Simulation summary

With r2SCAN meta-GGA, we obtain for H solute atom at the Σ9 (221) symmetric tilt grain boundary about the [1-10] axis in body-centred cubic Mo (one solute per 0.89 nm² of boundary area) (remark: this method missed its lab check) a solute binding energy at the most stable site relative to an interstitial site in bulk Mo, negative if bound of -0.89 eV.